DFT results

| compound | system | functional | result |
|---|---|---|---|
| TS for gas-phase activation of GeH₄ by RhCl(PF₃) via oxidative addition to form RhH(GeH₃)Cl(PF₃) | triplet channel, reaction step 2 of 2 | ωB97X-D3(BJ) | modulus of the imaginary frequency ω‡ 386 cm⁻¹; sum of Hirshfeld charges on the atoms of the first reactant 0.02 e; N$_{α}$ − N$_{β}$ on the first reactant fragment 1.68 |
| transition state of the gas-phase reaction Mo(MeCp)(CO)(NO) + Si(OH)(OSiH3)3 → MoH(OSi(OSiH3)3)(MeCp)(CO)(NO) | singlet path; second reactant: a molecular model of a lone silanol; surface modeled: silica | ωB97X-D3(BJ) | modulus of the imaginary frequency ω‡ 1346 cm⁻¹; carbon–hydrogen interatomic distance for the additional bond joining the reactants 1.75 Å; Mayer bond order for the additional inter-reactant C-H bond 0.20; sum of Hirshfeld charges on the atoms of the first reactant 0.22 e |
| transition state of the gas-phase ligand exchange MoO2(acac)2 + BCl3 → MoO2(acac)Cl + BCl2OC(CH3)(CHC(CH3)(O)) | singlet path; acac: acetylacetonate | ωB97X-D3(BJ) | modulus of the imaginary frequency ω‡ 49 cm⁻¹; sum of Hirshfeld charges on the atoms of the first reactant 0.26 e |
| transition state of the gas-phase oxidative addition Rh(hfac)(CO)2 + HCl → RhH(hfac)Cl(CO)2 | singlet path; hfac: hexafluoroacetylacetonate | ωB97X-D3(BJ) | modulus of the imaginary frequency ω‡ 783 cm⁻¹; sum of Hirshfeld charges on the atoms of the first reactant 0.12 e |
| transition state of the gas-phase protolysis WH2Cp2 + HBr → WHCp2Br + H2 | singlet path | ωB97X-D3(BJ) | modulus of the imaginary frequency ω‡ 609 cm⁻¹; tungsten–hydrogen interatomic distance for the additional bond joining the reactants 2.42 Å; Mayer bond order for the additional inter-reactant W-H bond 0.16; sum of Hirshfeld charges on the atoms of the first reactant 0.54 e |
| transition state of the gas-phase protolysis Cu(P(CH3)3)Cp + N2H4 → Cu(P(CH3)3)(NH2NH) + CpH | singlet path | ωB97X-D3(BJ) | modulus of the imaginary frequency ω‡ 302 cm⁻¹; sum of Hirshfeld charges on the atoms of the first reactant 0.26 e |
| transition structure for formation of WH(O)₂Cl and Al(CH₃)₂Cl via gas-phase ligand exchange of WO₂Cl₂ with AlH(CH₃)₂ | S = 0 pathway, step 2 of 2 | ωB97X-D3(BJ) | modulus of the imaginary frequency ω‡ 182 cm⁻¹; sum of Hirshfeld charges on the atoms of the first reactant -0.14 e |
| transition state of the gas-phase oxidative addition Rh(acac) + H2S → RhH(acac)(SH) | triplet path; acac: acetylacetonate | ωB97X-D3(BJ) | modulus of the imaginary frequency ω‡ 686 cm⁻¹; sum of Hirshfeld charges on the atoms of the first reactant 0.05 e; N$_{α}$ − N$_{β}$ on the first reactant fragment 1.83 |
| TS for gas-phase activation of PH₃ by PtCl₂(CO) via oxidative addition to form PtH(PH₂)Cl₂(CO) | singlet-state reaction | ωB97X-D3(BJ) | modulus of the imaginary frequency ω‡ 1007 cm⁻¹; sum of Hirshfeld charges on the atoms of the first reactant -0.16 e |
| third transition state in the aqueous cleavage of the Si-N bond of Si(NH2)2(OH)-NHSiH3 (a cluster model of silicon nitride) by HF with acetic acid | 3 further explicit waters, etchant at 1 mol/L, its parts already together, associative path; at this point: Si-O forms | B3LYP-D4/C-PCM | modulus of the imaginary frequency ω$_{i}$ 58 cm⁻¹; forming Si–O bond distance 2.720 Å |
| the transition state of the gas-phase silylation Cu(acac)2 + SiHCl3 → Cu(SiCl3)(acac) + Hacac | doublet path; Hacac: acetylacetone (enol), acac: acetylacetonate | ωB97X-D3(BJ) | modulus of the imaginary frequency ω‡ 1354 cm⁻¹; copper–hydrogen interatomic distance for the additional bond joining the reactants 1.83 Å; Mayer bond order for the additional inter-reactant Cu-H bond 0.20; sum of Hirshfeld charges on the atoms of the first reactant 0.14 e; N$_{α}$ − N$_{β}$ on the first reactant fragment 0.87 |
| the transition state of the gas-phase ligand exchange Ti(CH3)Br3 + Al(CH3)3 → Ti(CH3)2Br2 + Al(CH3)2Br | singlet path, step 1 of 2 | ωB97X-D3(BJ) | modulus of the imaginary frequency ω‡ 76 cm⁻¹; sum of Hirshfeld charges on the atoms of the first reactant 0.19 e |